DFT results

Task: estimate the r2SCAN+U result for LiNiIrF6 (P42nm).
Answer: magnitude of e²qQ/h at the Ni site 3.44 MHz and highest NQR transition frequency for Ni 1.75 MHz

Q: What does r2SCAN give for IrMgNi2 (Cmmm)?
A: The average volume of magnesium atoms by Bader partitioning is 5.0 Å^3, the average volume of nickel atoms by Bader partitioning is 13.6 Å^3 and the average volume of iridium atoms by Bader partitioning is 18.4 Å^3.

Task: estimate the r2SCAN result for C8KO8Y (P4/mcc).
Answer: in-plane (ab) hole effective mass 11 m_0 and m_h* (∥ c) 1.1 m_0

Task: estimate the r2SCAN+rVV10 result for BaLa5Te6 (C2/m).
Answer: average volume of barium atoms by Bader partitioning 27.4 Å^3, average volume of lanthanum atoms by Bader partitioning 25.2 Å^3 and average volume of tellurium atoms by Bader partitioning 44.3 Å^3

Q: What does r2SCAN give for Au6Ga2Y (C2/m)?
A: The principal component of the electric field gradient at the yttrium site is -4.84 ×10²¹ V/m², the η of the EFG at Y is 0.74, the principal component of the electric field gradient at the gallium site is 3.99 ×10²¹ V/m², the η of the EFG at Ga is 0.31, the magnitude of e²qQ/h at the Ga site is 16.5 MHz and the highest NQR transition frequency for Ga is 8.39 MHz.

Q: What does r2SCAN+U give for CrO6TiY (Cc)?
A: The 4d-projected electron count per Y site in the occupied bands is 1.0, the yttrium 4d band centre (filled states only, valence band top at zero) is -3.36 eV, the 3d-projected electron count per Cr site in the occupied bands is 3.8, the chromium 3d band centre (filled states only, valence band top at zero) is -4.02 eV, the 3d-projected electron count per Ti site in the occupied bands is 1.9 and the titanium 3d band centre (filled states only, valence band top at zero) is -3.47 eV.

Q: What does r2SCAN+rVV10 give for GaInSe3 (P61)?
A: The V/N is 27 Å^3/atom.

Task: estimate the HSE06 result for In2Se3Sn (P21/m).
Answer: calculated band gap E_g 0.8 eV

Q: What does r2SCAN shifted to the HSE06 gap give for AsCaO3 (P-1)?
A: The E_onset (direct absorption, α = 1/μm) is 5.56 eV, the calculated absorption onset relative to the band gap is 0.19 eV, the E_onset (direct absorption, α = 10/μm) is 5.61 eV, the direct optical absorption coefficient α at λ = 589 nm is 0.00 per μm and the ideal solar cell efficiency for a 0.5 μm thick absorber with direct absorption only is 0.0 %.

Task: estimate the r2SCAN+rVV10 result for Ag2Au3S3 (C2).
Answer: λ at the reflectance dip 700 nm and R_min at the reflectivity dip 22 %

Task: estimate the r2SCAN result for Fe2GaZr6 (Immm).
Answer: average volume of zirconium atoms by Bader partitioning 18.7 Å^3, average volume of iron atoms by Bader partitioning 20.7 Å^3 and average volume of gallium atoms by Bader partitioning 25.5 Å^3

Q: What does r2SCAN+rVV10 give for BeCrKTe3 (Cmcm)?
A: The spontaneous magnetization is 0.21 T and the spin polarisation at the Fermi level is 80 %.

Task: estimate the r2SCAN result for FeIn5Sc (P4/mmm).
Answer: slope of ln(magnetic moment) vs. ln(volume) 0.90 and K 67.5 GPa

Q: What does r2SCAN give for CuH2Rb (Fd-3m)?
A: The enthalpy of formation is -0.1 eV atom⁻¹.

Task: estimate the r2SCAN result for ScNbPd14 (P4/mmm).
Answer: worst-axis resistivity scaling figure of merit ρ_0 × λ 14.6 ×10⁻¹⁶ Ω m²

Q: What does r2SCAN give for Fe2Ni3Rh4 (C2/m)?
A: The Fermi-level density of states is 0.87 per eV per atom.

Q: What does r2SCAN+rVV10 give for Ag2Cl5Cu2 (P21/m)?
A: The hole density-of-states effective mass is 2.0 m_0, the effective density of states in the valence band at 300 K is 7.3e+19 per cm³ and the spacing between the uppermost valence band and the next one of like spin is 0.19 eV.

Q: What does r2SCAN give for TiCoAl (Pnma)?
A: The volume-normalized absorption cross section of a small nanosphere in water (400–700 nm) is 13 μm²/μm³ and the volume-normalized absorption cross section of a small nanosphere in water (700–1350 nm) is 3.8 μm²/μm³.

Task: estimate the r2SCAN result for CoAuSe4 (P2/m).
Answer: Fermi-level density of states 0.061 per eV per atom

Q: What does r2SCAN+rVV10 give for AsLi2RbSe4 (I-42m)?
A: The conduction-band density-of-states effective mass is 0.54 m_0, the conduction band effective density of states N_c at 300 K is 1e+19 per cm³, the splitting between the lowest and second-lowest conduction bands is 2.38 eV, the hole mass is 1.9 m_0, the hole density-of-states effective mass is 2.3 m_0 and the effective density of states in the valence band at 300 K is 8.7e+19 per cm³.

Task: estimate the r2SCAN result for Mn8NbZr3 (Cm).
Answer: elastic stiffness C44 83.2 GPa, elastic stiffness C55 72.1 GPa, elastic stiffness C66 79.9 GPa, elastic stiffness C15 6.1 GPa, elastic stiffness C25 -4.3 GPa and elastic stiffness C35 8.1 GPa

Q: What does r2SCAN give for Co5IrMo2 (Amm2)?
A: The V/N is 12 Å^3/atom.

Q: What does r2SCAN give for Ge3La2Rh4Sn (P-4m2)?
A: The 5s-projected electron count per Sn site in the occupied bands is 1.3, the tin 5s band centre (filled states only, Fermi level at zero) is -7.94 eV, the 5p-projected electron count per Sn site in the occupied bands is 2.5, the tin 5p band centre (filled states only, Fermi level at zero) is -3.37 eV, the 4s-projected electron count per Ge site in the occupied bands is 1.4 and the germanium 4s band centre (filled states only, Fermi level at zero) is -9.12 eV.

Q: What does r2SCAN give for Mg2Ni2Sn (C2/c)?
A: The enthalpy of formation is -0.2 eV atom⁻¹.

Task: estimate the r2SCAN result for Ni2PdSn (Fm-3m).
Answer: 450 nm reflectance 46 %, 550 nm reflectance 54 %, 633 nm reflectance 59 % and 650 nm reflectance 60 %

Q: What does r2SCAN+rVV10 give for the 121Sb Mössbauer spectrum of BaSb3Zn3 (P63/m)?
A: The Sb isomer shift relative to InSb is 0.45 mm/s, the eQV_zz(Sb) is -4.42 mm/s, the principal component of the electric field gradient at the antimony site is 10.1 ×10²¹ V/m² and the η of the EFG at Sb is 0.31.

Q: What does r2SCAN give for LiYCu2P2 (P-3m1)?
A: The Fermi-level density of states is 0.052 per eV per atom.

Q: What does r2SCAN give for Nb8TaTi2 (C2/m)?
A: The elastic stiffness C11 is 191 GPa, the elastic stiffness C12 is 133 GPa, the elastic stiffness C13 is 167 GPa, the elastic stiffness C22 is 195 GPa, the elastic stiffness C23 is 148 GPa and the elastic stiffness C33 is 171 GPa.

Q: What does r2SCAN give for Nb2Ta3W (P21/m)?
A: The V/N is 18 Å^3/atom.

Q: What does r2SCAN give for GeSbSc4Te2 (P2/m)?
A: The average volume of scandium atoms by Bader partitioning is 12.2 Å^3, the average volume of germanium atoms by Bader partitioning is 33.2 Å^3, the average volume of antimony atoms by Bader partitioning is 37.4 Å^3 and the average volume of tellurium atoms by Bader partitioning is 38.3 Å^3.

Q: What does HSE06 give for La2NiO6Tl (P21/c)?
A: The calculated minimum direct band gap is 2.03 eV and the calculated E_g^SOC is 1.53 eV.

Task: estimate the r2SCAN result for Pa8S17Zr (C2/m).
Answer: magnetic moment per atom 0.4 μB per atom